| crystal | system | functional | remark | log10 of the backward rate constant in s⁻¹ (300 °C, per site at unit coverages) |
|---|---|---|---|---|
| the reaction Ni(tmeda)(CH3)Cl* → Ni(tmeda)Cl* + CH3* on Al/Ni-terminated NiAl(110) | tmeda: tetramethylethylenediamine | harmonic transition-state theory on rev-vdW-DF2 | this method missed its lab check on barriers; the saddle has no imaginary mode on a rigid slab | 6.8 |
| step HF* + O* → OH* + F* on the (111) facet of Cu | - | harmonic transition-state theory on optB88-vdW//rev-vdW-DF2 | the same calculation in rev-vdW-DF2 missed its lab check on barriers | 7.9 |
| the reaction Al(CH3)3Br* → Al(CH3)2Br* + CH3* on Al-terminated Al3Ti(110) | - | harmonic transition-state theory on optB88-vdW//rev-vdW-DF2 | the same calculation in rev-vdW-DF2 missed its lab check on barriers; an adsorbate has partly split; only an estimate, as no saddle converged; further bonds break past the saddle | 7.2 |
| reaction Rh(C2H4)2(acac)* → Rh(CH3C(O)CHC(CH2)O)(C2H4)2* + H* on Rh(111) precovered with 23.5 B per nm² | 1.57 nm² cell, acac: acetylacetonate | harmonic transition-state theory on rev-vdW-DF2 | this method missed its lab check on clean surfaces' barriers; the surface itself rearranges; the layer rearranges into a lower form than its reference; the layer has a lower arrangement that the search missed; the search may have missed a lower arrangement of the layer | -13.2 |